DFT results

[HSE06 at r2SCAN's lattice] GaAs, pair made of Ga on the As site and substitutional Si on the As site, charge -1, Cs symmetry (remark: the structure may be metastable in r2SCAN): mean distance from Si to 4 Ga neighbours (for the defect's Si, 64-site cell, one k-point) = 2.404 Å